Computed values

Crystal  Space group  Case  Theory  Remark  Formation energy [eV]
MgGe$_2$I$_6$  No. 2  neutral Mg$_{\mathrm{i}}$ defect, 36-atom cell, from the pure elements  PET-OMat-S (machine-learned potential)  doubtful: it includes the strain energy of another functional's geometry  0.60
MgCd2S3  Cm  neutral Cd vacancy (site 4 of 4), 36-atom cell, from the pure elements  optPBE-vdW  doubtful: it includes the strain energy of another functional's geometry  4.04
Sr$_2$ZnIn$_2$  No. 12  neutral V$_{\mathrm{In}}$ defect (next to 2 Zn), 30-atom cell, from the pure elements  HSE  doubtful: it includes the strain energy of another functional's geometry  1.26
Zr$_2$Ti$_5$NiSi$_8$  No. 6  neutral V$_{\mathrm{Zr}}$ defect (5-fold site), 32-atom cell, from the pure elements  PET-MAD-S 1.6 (machine-learned potential)  -  3.48